- rock-salt YN (Fm-3m): r2SCAN+D3(BJ) theoretical largest gap near EF 0.564 eV, theoretical energy gap between occupied and unoccupied states 0.564 eV; vs lab value: band gap = 1.5 eV
- CaGe2O5 (P-1, triclinic), tantalum incorporated on the calcium sublattice (Ta_Ca), 1 of 4 replaced: GGA-PBEsol (remark: doubtful: the moment doesn't fit the electron count, so bands are partly filled on this k-mesh) theoretical largest gap near EF 1.781 eV, theoretical energy gap between occupied and unoccupied states 0.000 eV